| formula | system | functional | remark | threshold recoil energy [eV] | ratio of the threshold recoil energy to the frozen-atom removal energy |
|---|---|---|---|---|---|
| Si(111):H (1 H per top Si) + 5.2 HCl/nm² | recoil ejection of Cl from the surface, outermost Cl atom with 1 Cl-Si bond to the surface, recoil along the outward surface normal, 1.15 nm² cell, 0 K | r2SCAN molecular dynamics | this method missed its lab check on differences between elements' cohesive energies | 5.94 | 1.33 |